Computed values

## W2MoGeC4 (#156), fixed W2MoSiC4 cell
r²SCAN results
mean nearest-neighbour distance: 1.970 Å
average of the 4 shortest interatomic distances from the Ge site: 1.944 Å

## BaMgAl3 (I-4m2), +2% uniaxial strain along [100], other dimensions held
r²SCAN results
mean nearest-neighbour distance: 2.918 Å
shortest bond length from Ba to its first coordination sphere: 3.562 Å
maximum first-shell Ba–neighbour separation r_max: 3.783 Å

## MgLaY (#107), applied [110]–[001] shear of +2.25%
r²SCAN results
mean nearest-neighbour distance: 3.355 Å
shortest bond length from Mg to its first coordination sphere: 3.239 Å
maximum first-shell Mg–neighbour separation r_max: 4.002 Å

## HfV2SiC4 (#156), fixed HfCr2SiC4 cell
r²SCAN results
mean nearest-neighbour distance: 1.903 Å
average of the 4 shortest interatomic distances from the V site: 1.916 Å

## Y2PtCu (#225), fixed Y2PtAg cell
r²SCAN results
mean nearest-neighbour distance: 3.067 Å
average of the 8 shortest interatomic distances from the Cu site: 3.067 Å

## Ga3PAsSb (#156), fixed In3PAsSb cell
r²SCAN results
mean nearest-neighbour distance: 2.609 Å
average of the 4 shortest interatomic distances from the Ga site: 2.684 Å

## Mg2Zn3S3Te2 (R3m), +2% uniaxial strain along [1-100], other dimensions held
HSE06 results
mean nearest-neighbour distance: 2.458 Å
shortest bond length from Mg to its first coordination sphere: 2.479 Å
maximum first-shell Mg–neighbour separation r_max: 2.505 Å

## Ga3AlPSb3 (#38), fixed Ga3AlPAs3 cell
r²SCAN results
mean nearest-neighbour distance: 2.375 Å
average of the 4 shortest interatomic distances from the Sb site: 2.480 Å

## LaCuSi (#194), fixed LaZnSi cell
PBEsol results
mean nearest-neighbour distance: 2.685 Å
average of the 3 shortest interatomic distances from the Cu site: 2.409 Å

## TiAlSb (#129), fixed TiGaSb cell
r²SCAN results
mean nearest-neighbour distance: 2.728 Å
average of the 8 shortest interatomic distances from the Al site: 2.767 Å

## Ca2ScC3 (#71), fixed Ca2ScO3 cell
r²SCAN results
mean nearest-neighbour distance: 2.244 Å
average of the 6 shortest interatomic distances from the C site: 2.339 Å

## Ga5NP4 (#82), fixed Al5NP4 cell
r²SCAN results
mean nearest-neighbour distance: 2.160 Å
avg. 1NN shell distance (Ga site): 2.160 Å

## MgZn4S3Te2 (#119), fixed MgCd4S3Te2 cell
r²SCAN results
mean nearest-neighbour distance: 2.623 Å
average of the 4 shortest interatomic distances from the Zn site: 2.598 Å

## LaCo2Sn2B (#123), fixed LaCo2Ga2B cell
r²SCAN results
mean nearest-neighbour distance: 2.304 Å
average of the 4 shortest interatomic distances from the Sn site: 2.493 Å

## SrPtZn2 (#166), fixed SrPtAl2 cell
r²SCAN results
mean nearest-neighbour distance: 2.757 Å
average of the 6 shortest interatomic distances from the Zn site: 2.625 Å

## Ti3Ir2Ga3 (#189), fixed Ti3Co2Ga3 cell
r²SCAN results
mean nearest-neighbour distance: 2.558 Å
average of the 9 shortest interatomic distances from the Ir site: 2.554 Å